N12 predicts that a Fe-for-In substitution (site 4 of 4) in In<sub>6</sub>NP<sub>5</sub> (#25) (sublattice concentration 1/12) (remark: doubtful: the moment doesn't fit the electron count, so bands are partly filled on this k-mesh) has a net spin moment of the cell of 4.181 μB and a largest spin moment on one atom of 2.974 μB.
r2SCAN+rVV10 gives a Cd-for-In substitution in ordered In<sub>0.125</sub>Ga<sub>0.875</sub>Se<sub>0.75</sub>S<sub>0.25</sub> (#156) (sublattice concentration 1/4) (remark: doubtful) a net spin moment of the cell of 0.333 μB and a largest spin moment on one atom of 0.018 μB.